Calculated properties

| compound | symmetry | theory | remark | result |
|---|---|---|---|---|
| SrPb2Te3 | P-3m1 | MS2 | doubtful: it includes the strain energy of another functional's geometry | E_f -0.8 eV atom⁻¹ |
| PbP2O6F2 | P-3 | SevenNet-0+D3(BJ) (machine-learned potential) | doubtful: it relaxed to a cell whose proportions differ from the given one's by over 8% | lowest optical phonon frequency at Γ (imaginary shown as negative) 78.16 cm-1 |
| RhCuAl4 | C2/m | DFT (LDA) | - | E_f -0.4 eV atom⁻¹ |
| RbIn2TlSe4 | P-6m2 | PET-OMAD-S (machine-learned potential) | - | lowest optical phonon frequency at Γ (imaginary shown as negative) 32.40 cm-1 |